DFT results

1. tetragonal Ca2Cu3AuAs4 (P-4m2): r2SCAN ΔEf -0.5 eV/atom
2. rhombohedral Ni2(SO4)3 (nickel(III) sulfate) (R-3): r2SCAN+U ΔEf -1.3 eV/atom
3. tetragonal Ca8Bi5I (I-4): r2SCAN+rVV10 ΔEf -1.2 eV/atom
4. hexagonal Hf4AlAsN2 (P-6m2): r2SCAN ΔEf -1.3 eV/atom
5. K2U3TaO12 (C2/m): r2SCAN+U ΔEf -3.1 eV/atom
6. monoclinic Co3Ni6Pt (P21/m): r2SCAN ΔEf 0.0 eV/atom
7. tetragonal ScZr4 (I4/m): r2SCAN ΔEf 0.1 eV/atom
8. hexagonal Y6GaSb2 (P-62m): r2SCAN+rVV10 ΔEf -0.9 eV/atom